compound & space group & system & theory & remark & result \\
\hline
baddeleyite-type HfO$_2$ & - & vacant O site (Va$_{O}$), charge -2, spin 1, on the O site with 4 Hf at a mean 2.20 Å, about C1 symmetry, nucleus: Hf with 7 O at 2.06 to 2.24 Å, 3.42 Å from the atom with the most spin & HSE & hardly checked against measurements for such a metal; the ground state is unsure; the orbital term is left out, and may be large; the isotropic part lacks core polarization & smallest-magnitude principal value of the ¹⁷⁷Hf hyperfine tensor 10.5 MHz; intermediate-magnitude principal value of the ¹⁷⁷Hf hyperfine tensor 11.7 MHz; ¹⁷⁷Hf principal hyperfine coupling constant (largest in magnitude) 11.9 MHz \\
bare silicon (001) surface with a 2×1 reconstruction & - & band of the twist of SiH2 bonded to C and Si (mixed with the rock of CH3 bonded to Si; one mode per cell) at the reacting site after the step SiH3CH3(g) → SiH2CH3* + H* (at the two atoms of one dimer (bare Si and bare Si)), 2.4 nm² cell & GGA-PBEsol & not checked against measurements; the product may have lower forms; rough, from few k-points & I$_{IR}$ per cell (in-plane, x + y) 8.5 km/mol \\
conversion of Ti(N(CH$_3$)$_2$)Cl$_2$* to TiCl$_2$* plus N(CH$_3$)$_2$* on the Al$_3$Ti(110) slab terminated by aluminum & - & - & rev-vdW-DF2 & - & d(Ti–N) at the transition state for the bond being cleaved 3.23 Å; ν$_{imag}$ of the transition state (magnitude, slab frozen) 145 cm⁻¹; net charge on the adsorbate at the saddle point (Bader partitioning) -1.25 e; ΔZPE‡ (forward) -0.03 eV \\
non-crystalline InGaZnO$_4$ & - & Ga atom (bonded to 4 O; 2.83 Å from the defect) at interstitial H (charge +1; as a hydroxyl; nearest metals Ga at 2.4 Å, Zn at 2.5 Å, In at 2.7 Å, Ga at 2.8 Å and In at 3.1 Å) & r²SCAN & such values missed their lab check; a learned potential made the glass; the sign means little, as η is near 1 & C_Q (e²qQ/h) of ⁷¹Ga -15.6 MHz; η$_Q$ 0.92 \\
Ni substituting for Al at the Σ5 (310)[001] symmetric tilt grain boundary in CsCl-type NiAl & - & 3.86 solute atoms per nm² & PBEsol + Landauer transport & the same calculation in r2SCAN missed its lab check on pure metals' clean boundaries; may not be converged & impurity-induced excess boundary resistance (resistance × area) 0.037 fΩ m²; specific resistance 0.593 fΩ m²; average reflection probability R 37.4 %; G/A (Landauer) 0.6300 ×10¹⁵ S/m² \\
Pd$_2$Si & P$\bar{6}$2m & unsupported (0001) film with a thickness of 0.19 nm, made, 1 atomic layer, both faces Pd/Si-terminated and cut 1.75 Å above the next Pd/Si layer & r²SCAN & - & density of states at the Fermi level 0.567 states/(eV atom) \\
La$_3$B$_2$N$_4$ & Immm & r2SCAN structure, axes a < b < c & r²SCAN & - & Sharvin conductance per unit area through the (001) plane 0.127 ×10¹⁵ S/m²; Sharvin conductance per unit area through the (100) plane 0.211 ×10¹⁵ S/m²; Sharvin conductance per unit area through the (010) plane 0.177 ×10¹⁵ S/m²; Sharvin conductance per unit area through the (110) plane 0.195 ×10¹⁵ S/m²; Sharvin conductance per unit area through the (101) plane 0.203 ×10¹⁵ S/m²; Sharvin conductance per unit area through the (011) plane 0.165 ×10¹⁵ S/m² \\
substitutional N on the O site in amorphous In-Zn-O (In:Zn = 2:1) & - & at an O site originally bonded to In at 2.05 Å, In at 2.10 Å, In at 2.20 Å, In at 2.34 Å & HISS & a learned potential made the glass; not checked against measurements, and a related check on crystals missed; a single hole may be bound too weakly; one site in one model & (1+/0) defect level below the bottom of the conduction band 0.05 eV; (0/1-) defect level below the bottom of the conduction band 0.10 eV; (1+/0) defect level above the top of the valence band 2.72 eV; (0/1-) defect level above the top of the valence band 2.67 eV \\
gaseous InH2(tBu) & - & name: (tert-butyl)dihydridoindium & binary-encounter-Bethe (BEB) theory on Hartree-Fock orbitals with an ωB97M-V threshold & not checked against measurements & total electron ionization (EI) cross-section maximum 15.7 Å²; electron energy at the ionization cross section maximum 74 eV \\
the gas-phase dissociative electron attachment e⁻ + NiCp(allyl) → NiCp⁻ + allyl & - & - & B2GP-PLYP-D3(BJ)//ωB97X-D3(BJ) & not checked against measurements; a ground state's spin is unsure & E$_{th}$ (thermochemical, 0 K) 2.66 eV \\
α-cristobalite SiO$_2$(101) with 4.9 single Si-OH groups per nm² & - & etch step (*CH2)2(*O)SiF + H(g) → (*CH2)(*O)SiHF + *CH2• (H• breaking the Si-C back bond, from the Si side; CH2 in place of two of the site's O neighbours), 1.63 nm² cell & RPBE//r²SCAN+rVV10 & r2SCAN+rVV10 missed its lab check on barriers; semilocal DFT tends to lower or remove radicals' barriers & energy barrier from the adsorbed state 0.64 eV; transition state energy with respect to the separated reactants 0.71 eV; transition-state energy relative to the final state, E$_{TS}$ − E$_{FS}$ 0.25 eV; E$_a$,overall (largest rise from any state to a later one) 0.71 eV \\
the gas-phase dissociative electron attachment e⁻ + W(OMe) → W⁻ + OCH3 & - & - & PBE0-D3(BJ)//ωB97X-D3(BJ) & not checked against measurements; includes a large, rough spin-orbit shift; a ground state's spin is unsure & E$_{th}$ (thermochemical, 0 K) 2.79 eV \\
2H-WS$_2$ & - & interstitial Ni atom (Ni$_{i}$), in the growth that favours it most, with chemical potentials relative to the elements of 0 eV for Ni & r²SCAN+rVV10 with HSE06 band edges & a lower state may be missing; the defect may not keep this charge in a larger cell; not checked against measurements & charge-state +2 formation energy (E$_F$ at the VB maximum) 1.11 eV \\
the gas-phase dissociation Ru(PhEt)(cod) → Ru(PhEt) + cod & - & PhEt: ethylbenzene, cod: 1,5-cyclooctadiene & ωB97M-V//ωB97X-D3(BJ) & not checked against measurements & D_0 3.59 eV \\
GaN & - & N–Al defect pair (N$_{i}$–Al$_{Ga}$), charge 0, spin 1/2, about C1 symmetry, nucleus: Ga with 4 N at 1.86 to 1.93 Å, 1.86 Å from the atom with the most spin & HSE & the isotropic part lacks core polarization & smallest-magnitude principal value of the ⁶⁹Ga hyperfine tensor -73.6 MHz; gallium-69 hyperfine parameter along the principal axis of second-strongest coupling -78.7 MHz; ⁶⁹Ga principal hyperfine coupling constant (largest in magnitude) -82.7 MHz \\
pristine RuAl(110) & - & Si atom (bonded to 3 H and N) of intact adsorbed SiH3(NiPr2), coverage 1.00 per nm² & PBEsol ΔSCF on r²SCAN+rVV10 geometries & not checked against measurements; at best metastable, as a reacted form is lower; the hole is probably overscreened in this small cell; a charge-transfer final state, so the main line may lie higher & Si 2p3/2 binding energy shift relative to Si bonded to 3 H and N in gas-phase SiH$_3$(NiPr$_2$), with the work function of the adsorbate-free surface added -0.56 eV \\
an intermediate of the gas-phase ligand exchange WF6 + BH3 → WHF5 + BH2F & - & singlet, with both the old and the new bonds & ωB97X-D3(BJ) & - & interatomic distance R(W-F) for the bond cleaved during the reaction 2.10 Å; bond order (Mayer) of the W–F bond broken on going from reactants to products 0.47; interatomic distance R(B-H) for the bond cleaved during the reaction 1.32 Å; bond order (Mayer) of the B–H bond broken on going from reactants to products 0.48; d(W–H) for the bond formed by the reaction 1.87 Å; MBO(W–H) for the bond formed during the reaction 0.47 \\
Ni2B & I4/mcm & (111) top surface, current along [10-1], single crystal with fully diffuse surfaces & r²SCAN + a Boltzmann size-effect model & not checked against measurements; its bulk resistivity comes from a calculation that missed its lab check & thin-film resistivity at 295 K and 5 nm thickness 16.7 μΩ cm; thin-film resistivity at 295 K and 10 nm thickness 12.4 μΩ cm; thin-film resistivity at 295 K and 20 nm thickness 10.2 μΩ cm \\
4H-SiC & P63mc & Ni on C's site, on the 2a site with 4 Si neighbours at a mean 1.89 Å & HSE & - & minimum Ni–Si interatomic distance in charge state -1 2.05 Å; off-centre displacement of the Ni atom at charge -1 0.28 Å; minimum Ni–Si interatomic distance in charge state -2 2.02 Å; off-centre displacement of the Ni atom at charge -2 0.32 Å \\
adsorbed CH$_3$NC(CH$_3$)NCH$_2$ on Al/Sc-terminated Al$_3$Sc(111) & - & - & optB88-vdW//rev-vdW-DF2 & the same calculation in rev-vdW-DF2 missed its lab check on binding energies & harmonic free energy of adsorption at 10 Pa and 200 °C -1.67 eV; harmonic free energy of adsorption at 10 Pa and 300 °C -1.37 eV; harmonic free energy of adsorption at 10 Pa and 400 °C -1.08 eV \\
the gas-phase reaction TaF4(OEt) → TaF3(OEt) + F & - & - & PBE0-D3(BJ) & - & reactant Ta-F distance to the leaving group 1.890 Å; summed Wiberg-Mayer bond order to the departing ligand 0.76; relaxed force constant of the bond that breaks 405 N/m; total Bader charge of the departing ligand in the reactant complex -0.69 e; electronic dissociation energy to unrelaxed fragments 687 kJ mol⁻¹ \\
gas-phase reaction InH2(NH2) → InH(NH2) + H & - & - & a collision-limit estimate on ωB97M(2)//PBE0-D3(BJ) & not checked against measurements & upper bound on log10(k∞/s⁻¹) at 200 °C -16.8; upper bound on log10(k∞/s⁻¹) at 300 °C -11.0; upper bound on log10(k∞/s⁻¹) at 400 °C -6.9 \\
Hf$_{0.5}$Zr$_{0.5}$O$_2$:Y (6.25 cat%) in the monoclinic P21/c phase with compensating V_O on 1.56% of sites & - & clamped to the polar phase's (001) plane at +2% biaxial strain, in its own lowest orientation, one quasi-random Hf15Zr15Y2O63 cell & r²SCAN & not checked against measurements & theoretical band-gap energy (counting any defect levels) 4.19 eV \\
polar orthorhombic (Pca21) Hf$_{0.25}$Zr$_{0.75}$O$_2$ with Ge on 6.25% of the cation sites & - & stress-free, one quasi-random Zr23Hf7Ge2O64 cell, single domain, axis 1 the long one and 3 along the polarization as counted from fluorite & r²SCAN+rVV10 & not checked against measurements & elastic stiffness coefficient c11 (Voigt notation) 313 GPa; elastic stiffness coefficient c22 (Voigt notation) 380 GPa; elastic stiffness coefficient c33 (Voigt notation) 385 GPa; elastic stiffness coefficient c23 (Voigt notation) 132 GPa; elastic stiffness coefficient c13 (Voigt notation) 96 GPa; elastic stiffness coefficient c12 (Voigt notation) 121 GPa \\
Mo thermal ALD on Mo(321) with MoO$_2$I$_2$ as the precursor and HCOOH as the co-reactant & - & doses: 10 Pa for 2 s then 100 Pa for 10 s, with 5 s purges & a mean-field microkinetic model on rev-vdW-DF2 (worse than guessing on published processes) & this model missed its lab check; every site acts as a step edge in the model; saturation is unsure, as dense layers rebuild the surface; no growth of Mo, with solid MoO2 favoured; that may be false, as this functional puts deposition too far uphill; the precursor alone deposits more if its residues can form a compound & net GPC (Mo, 300 °C) 0.00 atoms/nm² \\
O_3≡Si• defect near the SiO$_2$/Si(001) interface (model 2) & - & 2.6 Å into the amorphous SiO2 from interface 1, total charge 0, reaction: Si• + NH3 → Si-NH2 + H & r²SCAN & one path at one site in one model; the released atom ends up bonded, not free; an end point may not be fully relaxed; a higher saddle may be missing; more than one step, with one saddle converged; the path dips below its end; only H's modes are counted, with one too many at the saddle; not checked against measurements & zero-point energy of the transition state minus that of the reactant state, with hydrogen 0.008 eV; ΔE$_{ZPE}$‡ (forward, D) 0.006 eV; ΔE$_{ZPE}$,rev (H) 0.253 eV; ΔE$_{ZPE}$,rev (D) 0.179 eV; zero-point energy of the products minus that of the reactants, with hydrogen -0.245 eV; zero-point vibrational energy (ZPVE) correction to the energy of reaction, deuterium case -0.173 eV \\
AlBaGeF & P4/nmm & r2SCAN structure & LAK & - & average Fermi velocity 4.78 ×10⁵ m/s \\
Mo/Si-terminated tetragonal MoSi$_2$(110) with one Si atom 4.5 Å below the surface replaced by Zn & - & - & rev-vdW-DF2 & - & Δz of Zn from the topmost clean-surface atoms (positive outward) -4.55 Å; off-centre displacement of the zinc atom 0.04 Å; closest zinc–silicon contact distance 2.58 Å; closest zinc–molybdenum contact distance 2.67 Å; Bader charge on Zn 0.06 e; greatest distance moved by a host atom 0.08 Å \\
beta-Si$_3$N$_4$ & - & substitutional Zn impurity at the Si site (Zn$_{Si}$), charge -2 & r²SCAN + T-matrix & not checked against measurements; the defect's scattering is probably a little low; a weak resonance can come from the cell's size; this method makes the pure crystal's conductivity far too high & resonance frequency for phonon scattering 4.8 THz \\
isolated Sn⁰–I⁰ atom pair & - & lowest electronic state found, relative to the separate atoms & scalar-relativistic PBE0 & not checked against measurements & E$_{int}$ at R = 2.4 Å -2.418 eV \\
adsorbed CH$_3$C(CH$_2$)NH$_2$ on Si-terminated CoSi$_2$(111) & - & - & detailed balance with unit sticking on rev-vdW-DF2 & this method missed its lab check on binding energies & log10 of the desorption rate constant in s⁻¹ at 200 °C 5.5; log10 of the desorption rate constant in s⁻¹ at 300 °C 7.5; log10 of the desorption rate constant in s⁻¹ at 400 °C 8.8 \\
H-loss channel forming AlH$_2$(C$_2$H$_4$)⁻ in DEA to gaseous AlH$_3$(C$_2$H$_4$) & - & - & ωB97M-V//ωB97X-D3(BJ) & not checked against measurements & E$_{th}$ (thermochemical, 0 K) 1.40 eV \\